Q: What does SG4 give for the tetragonal SrZnBiSb(100) surface (I4/mmm) (film thickness 11.2 Å) (remark: doubtful: it includes the strain energy of another functional's geometry)?
A: The surface energy per unit area is 0.67 J m⁻².

Task: estimate the r2SCAN meta-GGA result for orthorhombic Re6Fe6Al3Ga (Fmm2).
Answer: V/N 13.5 Å^3/atom